the gas-phase reaction BiI2 → BiI + I was studied in PBE0-D3(BJ), where its d(Bi-I) to the leaving ligand in the reactant equals 2.780 Å, its Wiberg-Mayer bond order to the leaving group (total) equals 1.04, its relaxed stretching force constant of the bond being broken equals 142 N/m, its net Bader charge on the leaving group in the reactant equals -0.35 e and its De to unrelaxed fragments equals 236 kJ mol⁻¹.